Simulation summary

Within DFT (r2SCAN), Ni at the coincidence interface of Cu(111) with C-terminated 3C-SiC(-1-1-1) (most stable site, one solute atom per 0.72 nm², matched at 13:9 surface cells, rotated by 13.9°, SiC strained by -1.4% and -1.4%) (remark: an idealized interface, with no sites tried inside the SiC) is found to have a minimum Ni-Cu distance from the solute of 2.47 Å, a Ni solute charge from Bader analysis of -0.10 e, a Hirshfeld magnetic moment of the Ni solute of 0.00 μ_B and a V_Vor(Ni solute) of 11.2 Å³.

the gas-phase protolysis Ru(Me-amd)2(CO)2 + HI → Ru(Me-amd)I(CO)2 + HMe-amd (HMe-amd: N,N'-dimethylacetamidine, Me-amd: N,N'-dimethylacetamidinate) was studied in ωB97X-D3(BJ), where its first reactant's reacting Ru–N bond length equals 2.09 Å, its BO_Mayer(Ru–N) of the reacting bond in reactant 1 equals 1.02, its atomic charge of Ru in the first reactant from Hirshfeld population analysis equals 0.42 e, its length of the hydrogen–iodine bond that reacts in the second reactant equals 1.61 Å and its Mayer bond order of the second reactant's reacting hydrogen–iodine bond equals 0.99.

The Ag_Hf defect in hafnium zirconate (P1̄, triclinic) (atomically ordered alloy) was studied in G₀W₀@r²SCAN + r²SCAN relaxation energies (remark: less sure for a partly filled d or f shell; the host's gap may be too narrow; not converged with the cell's size; not checked against measurements), where its (2−/−) defect level above the top of the valence band equals 2.11 eV and its (3−/2−) defect level above the top of the valence band equals 2.93 eV.

the Mo/o-Hf₀.₅Zr₀.₅O₂/Mo stack in short circuit ((001)-oriented Pca2_1 film, (110)-oriented metal) (thickness 8 cation planes, ordered alloy, bcc Mo electrodes strained onto the film, abrupt single-domain, P with respect to cubic fluorite, top interface with its first electrode layer replaced by W, P directed toward the top) was studied in r²SCAN+rVV10 (remark: not checked against measurements), where its shift in the top-interface electron SBH from the unmodified interface's equals 0.51 eV.

Within DD-PBE0 on HSE06 geometries, the Bi_Si-C_Si associate in elemental silicon (charge 0, spin 1/2, about C3v symmetry, nucleus: Si with 3 Si at 2.33 to 2.34 Å and 1 Bi at 2.65 Å, 4.42 Å from the atom with the most spin, mean of 3 alike) is found to have a Voronoi spin population of the atom of 0.079 electrons.

the gas-phase transition state of Ir(CH₂CHCH₂)(CO)₂ + N₂O -> IrO(CH₂CHCH₂)(CO)₂ + N₂ (O transfer) (singlet channel, step 2 out of 2) was studied in ωB97X-D3(BJ), where its nitrogen–oxygen distance for the bond that the reaction cleaves equals 1.63 Å, its MBO of the N–O bond that breaks in the reaction equals 0.55, its Ir–O separation for the bond created by the reaction equals 2.26 Å and its Mayer bond order of the Ir–O bond formed in the reaction equals 0.50.

GaAs (110) surface, bare before adsorption, with 11.8 × 10¹⁴ Br atoms/cm² adsorbed (1.35 nm² slab cell) was studied in r²SCAN+rVV10 (remark: a rebuilt layer, which a real surface needn't reach), where its Q_Bader (mean, before modification) of surface Ga that ends up bonded to 1 added Br equals 0.72 e, its final-state mean Bader charge of surface gallium bonded to 1 added Br equals 0.82 e, its average initial length of the Ga–As back bonds left unbroken by the modification, for surface Ga atoms that bond to 1 added Br equals 2.451 Å and its dbb(Ga–As), mean over intact back bonds, after modification, surface Ga bonded to 1 added Br equals 2.442 Å.

Within r²SCAN+rVV10, AlN in the flat-layer P6_3/mmc-type hexagonal structure (planarity imposed), with Mg on 16.7% and Si on 16.7% of cation sites (Al₃₂Mg₈Si₈N₄₈ SQS supercell, one configuration, coherent with wurtzite (0001) at -3% biaxial strain) is found to have an average QTAIM atomic charge of Al of 2.51 e, an average QTAIM atomic charge of Mg of 1.69 e, an average QTAIM atomic charge of Si of 3.17 e and an average QTAIM atomic charge of N of -2.48 e.

outward hopping of F at the Si termination of PtSi(011) (axes b < a < c, weakest-bound atom of a 5.1 F atoms/nm² adlayer (4 per cell), rest left on the surface, from its most stable site within 2.37 Å below the surface to its most stable surface site) was studied in r²SCAN+rVV10 + harmonic transition-state theory on rescaled rev-vdW-DF2 geometries and vibrations (remark: not checked against measurements; the saddle leads to a state with a displaced host atom), where its base-10 logarithm of the rate constant in s⁻¹ at 200 °C equals -6.2, its base-10 logarithm of the rate constant in s⁻¹ at 300 °C equals -2.9 and its base-10 logarithm of the rate constant in s⁻¹ at 400 °C equals -0.6.

Within r²SCAN+rVV10, the removal of one surface atom as SiO(g) on initially clean NiSi(010) (Pnma setting, b the shortest axis) after adsorption of 0.9 O/nm² (1.13 nm² slab cell) (remark: not checked against measurements; a rebuilt layer, which a real surface needn't reach; an upper bound; the starting surface has a lower form) is found to have an E_removal (easiest site found, any ligands from the surface) of 4.33 eV.

Within ωB97M-V//ωB97X-D3(BJ), the gas-phase ion-pair formation e⁻ + Zr(NHtBu)(OMe)3 → Zr(NHtBu)(OMe)2⁺ (rearranged) + OCH3⁻ + e⁻ (remark: not checked against measurements) is found to have a thermodynamic threshold (T = 0 K) of 8.92 eV.

The etch step (*N)2(*NH)SiCl + HF(g) + H2O(g) → (*N)(*NH)SiClF + *NH + H2O(g) (HF breaking the Si-N back bond (to *N), with H2O as the proton's relay) on β-Si₃N₄(0001) (Cl: 6.0 nm⁻², NH: 6.0 nm⁻²) (A_cell = 1.50 nm²) was studied in r²SCAN+rVV10, where its final-state length of the newly formed Si–F bond equals 1.60 Å and its final-state length of the newly formed N–H bond equals 1.02 Å.

an O vacancy in the near-interface region of the SiO₂/4H-SiC stack with polar interfaces, model 4 (3.3 Å into the amorphous SiO2 from interface 1, the Si face, (0001), of 4H-SiC against SiO2, total charge 0, reaction: Si-Si + a free H atom → Si• + H-Si, or a bridge of H) was studied in r²SCAN+rVV10 (remark: one path at one site in one model; may include a change elsewhere in the stack; not checked against measurements), where its energy difference between final and initial states, E_f − Ei equals -2.16 eV.

The As_Te defect in cadmium(II) telluride was studied in hybrid DFT (HSE06), where its nearest-neighbour As–Cd distance, charge state 0 equals 2.61 Å and its displacement of As from the lattice site in charge state 0 equals 0.02 Å.

the Si–N bond-breaking step in the wet etching of SiCN (modeled by the Si(CH₃)₂(NH₂)-NHSiH₃ cluster) by aqueous HF with H₃PO₄ (3 extra explicit H2O, [preassociated etchant] = 1 M, associative mechanism) was studied in ωB97M-V/C-PCM//B3LYP-D4 (remark: this method missed its lab check; ωB97M-V's Si-N barriers are far below those from measured etch rates), where its overall free-energy barrier ΔG‡ (25 °C, largest climb from the reactants or any earlier minimum) equals 31.4 kJ mol⁻¹ and its log10 of the Eyring rate constant per bond (s⁻¹) at 25 °C and 1 M preassociated etchant equals 7.3.

Within DFT (r2SCAN), the Coᵢ defect in magnesium monoxide (at the energy minimum of the migration path) (remark: a rival form or path lies close; the supercell may bias an open shell's anisotropy; not checked against measurements) is found to have a diagonal component of the isotropic elastic dipole tensor, P11 = P22 = P33 (charge state +1, EF at VBM, positive for lattice expansion) of 23.6 eV.

perovskite BaZrO3 with 1 Al for Zr and 1 F for O in 8 formula units (lowest arrangement found, stress-free, space group P4) was studied in r²SCAN+rVV10 (remark: not checked against measurements; its symmetry isn't settled), where its maximum deviation of oxygen from its ideal crystallographic position equals 0.10 Å and its maximum deviation of fluorine from its ideal crystallographic position equals 0.08 Å.

the aqueous cleavage of the Ge-O bond of Ge(GeH3)3-OH (a cluster model of germanium) by OH⁻ (explicit solvation by 3 further H2O, 1 mol dm⁻³ etchant, by an associative mechanism) was studied in B3LYP-D4/C-PCM (remark: this method missed its lab check; rough, as its top isn't a saddle), where its Gibbs free energy at 25 °C of the upper point relative to the lower point (points taken from the ωB97M-V barrier) equals 46.5 kJ mol⁻¹.

A surface Ti atom (bonded to 5 N, and to F of the adsorbate; level with the adsorbate-free surface's top heavy atom; one of 4 alike) beside the adsorbed product of the step WF6 → WF5* + F* on bare TiN(100) (coverage 0.86 per nm²) was studied in PBEsol ΔSCF on r²SCAN+rVV10 geometries (remark: its lab check passed, but had no case like this; the program warned about the relaxation's electronic state; the product may have lower forms), where its EB(Ti 2p3/2) − EB(substrate Ti 2p3/2) equals 0.14 eV.

A C atom (in C7H12NOZr; bonded to 3 H and N; one of 2 alike) of the adsorbed product of the step O-Zr(C5H5)(NMe2)2* + H2O → O-Zr(C5H5)(NMe2)(OH)* + HNMe2 (earlier: ZrCp(NMe2)3 binds at O-H and loses NMe2 as HNMe2) on SiO₂(101) (α-cristobalite, single SiOH: 4.9 nm⁻²) (surface coverage 0.61 nm⁻²) was studied in PBEsol ΔSCF on r²SCAN+rVV10 geometries (remark: not checked against measurements; the product may have lower forms), where its ΔBE(C 1s) relative to C bound to 3 H and N in CpZr(NMe2)3 vapor equals 0.24 eV.

A Ga atom (bonded to 4 O; 3.62 Å from the defect) at an O vacancy with one H 2.2 Å away (charge -1; as H on metal; the missing O was bonded to 2 In and 1 Zn; the metals nearest to the vacant site are Zn at 1.7 Å, In at 2.0 Å, In at 2.4 Å, Zn at 2.9 Å and Ga at 3.5 Å) in amorphous In-Ga-Zn-O (In:Ga:Zn = 2:1:2) was studied in DFT (r2SCAN) (remark: not checked against measurements; a learned potential made the glass; metals trap two of the electrons, and in HSE06 such forms are almost never as stable as charge +1; without the cell's charged background, about 0.2 eV higher per unit of positive charge; with the core hole its sign may differ), where its Ga 1s BE shift (initial state only) vs. mean Ga BE of the defect-free film equals -0.10 eV and its defect-induced initial-state shift in the Ga 1s binding energy of the same atom equals -0.08 eV.

Within RPBE//rev-vdW-DF2, CH3 adsorbed on Si-terminated tetragonal MoSi2(112) precovered with 4.0 PF3 per nm² (1.24 nm² cell) (remark: the same calculation in rev-vdW-DF2 missed its lab check on clean surfaces; the surface itself rearranges; the layer rearranges into a lower form than its reference; an adsorbed state may be short-lived; the layer has a lower arrangement that the search missed; the search may have missed a lower arrangement of the layer) is found to have a binding energy to the surface (negative if bound) of -2.30 eV.

Within rev-vdW-DF2, the reaction CoCl2* → CoCl* + Cl* on Co/Si-terminated CoSi(100) precovered with 13.7 Si per nm² (1.17 nm² cell) (remark: this method missed its lab check on clean surfaces' barriers; the surface itself rearranges; the layer rearranges into a higher form than its reference, and a lower one may exist; the saddle has no imaginary mode on a rigid slab) is found to have an Ea,rev (from separately adsorbed products) of 0.91 eV.

The Ga_Zr-La_Zr associate in monoclinic zirconium(IV) oxide (P2₁/c, monoclinic) (charge -1, spin 1/2, about C1 symmetry, nucleus: O with 1 Ga at 1.93 Å, 1 O at 2.12 Å, 1 Zr at 2.13 Å and 1 La at 2.48 Å, 2.12 Å from the atom with the most spin) was studied in DD-PBE0 on HSE06 geometries (remark: this charge is never the stable one; the sign means little, as η is near 1), where its quadrupolar coupling constant χ of oxygen-17 equals 6.75 MHz.

Within HISS + transition-state theory with r²SCAN prefactors, a-In-Si-O (In:Si = 5:1) containing an H_i defect (N = 155 atoms, sample 5) (remark: a learned potential made the glass; the activation energy is too high, to judge by measurements on In-Ga-Zn oxides) is found to have an Ea of defect diffusion in charge state +1, 100–400 °C of 1.21 eV and a log10 of the pre-exponential factor of the diffusion coefficient in cm²/s, q = +1, from 100 to 400 °C of -1.3.

An O atom (neighbours Ga at 1.85 Å (which has 4 O), Zn at 2.08 Å (4 O), Zn at 2.15 Å (4 O), In at 2.17 Å (6 O); 2.29 Å from the defect) at an O vacancy holding one H (charge +1; as H on metal; the missing O was bonded to 1 Ga and 2 Zn; nearest metals Ga at 1.8 Å, Zn at 1.9 Å, Zn at 2.1 Å, Zn at 2.9 Å and Ga at 3.3 Å) in amorphous In-Ga-Zn-O (In:Ga:Zn = 2:1:3) was studied in LAK ΔSCF on r²SCAN geometries (remark: not checked against measurements; a learned potential made the glass; without the cell's charged background, about 0.2 eV higher per unit of positive charge), where its XPS chemical shift ΔEb of the O 1s level relative to its mean in the defect-free film equals 0.17 eV.

Within HISS, a complex of a Ga vacancy and 2 added H near the a-Al₂O₃/a-InGaZnO₄ interface (depth in a-InGaZnO₄ = 2.2 Å, relative to interface 1) (remark: one site in one model; the passivant doesn't stay bonded at the defect; includes a wider rearrangement of the stack; an unsure charge correction; the same calculation in HSE06 missed its lab check) is found to have a thermodynamic transition level ε(+5/+1) relative to the valence band maximum of amorphous InGaZnO₄ of 1.73 eV and a thermodynamic transition level ε(+1/-1) relative to the valence band maximum of amorphous InGaZnO₄ of 2.14 eV.

Within r²SCAN + Landauer transport, the Σ83 (119)[1-10] symmetric tilt grain boundary in rock-salt TaC (remark: this method missed its lab check on pure metals' clean boundaries; may not be converged) is found to have an ASR (area-specific resistance) of 1.77 fΩ m², a mean electron reflection probability of 63.3 % and a ballistic Landauer conductance per unit area of 0.3573 ×10¹⁵ S/m².

ZnEt2 adsorbed on fluorinated α-Al2O3(0001), with 5.1 terminal F and 5.1 bridging F per nm² (undissociated, 0.73 molecules/nm²) was studied in r²SCAN+rVV10 (remark: at best metastable, as a reacted form is lower in r2SCAN+rVV10; a bond of the surface opens), where its surface distortion energy equals 2.02 eV, its deformation energy of the adsorbate equals 1.74 eV, its adsorbate-surface interaction energy E_int at the adsorbed geometry equals -4.58 eV and its non-local van der Waals contribution to the adsorption energy equals -0.45 eV.

the gas-phase protolysis Al(C2H5)I2 + HI → AlI3 + C2H6 was studied in PBE0-D3(BJ)//ωB97X-D3(BJ), where its ΔH_rxn at 298 K equals -138.7 kJ mol⁻¹.

An O atom (bonded to 4 In; 3.38 Å from the defect) (the higher in shift of 2 such) at interstitial H (charge +1; as a hydroxyl; nearest metals Zn at 2.4 Å, In at 2.6 Å, In at 2.7 Å, In at 3.0 Å and In at 3.1 Å) in amorphous In-Zn oxide (In:Zn = 5:1) was studied in DFT (r2SCAN) (remark: not checked against measurements; a learned potential made the glass; without the cell's charged background, about 0.2 eV higher per unit of positive charge; with the core hole its sign may differ), where its O 1s BE shift (initial state only) vs. mean O BE of the defect-free film equals 0.52 eV and its defect-induced initial-state shift in the O 1s binding energy of the same atom equals 0.43 eV.

Within LAK on r²SCAN geometries, wurtzite CdSe (P63mc) with Cl on 6.25% of the Se sites (1.1×10²¹ cm⁻³) (periodic array of neutral dopants, at the undoped r2SCAN+rVV10 lattice, no spin-orbit coupling) (remark: not checked against measurements) is found to have a ratio of doped to pristine band group velocity at the Fermi level, with supercell folding corrected for of 0.98, a fraction of spectral weight remaining in the unfolded band at the Fermi surface (FS) of 87 %, a relative Cl weight in the band's Fermi-surface states of 5.3 % and a projected weight of the undoped band on the atom to be replaced, at the Fermi surface of 3.3 %.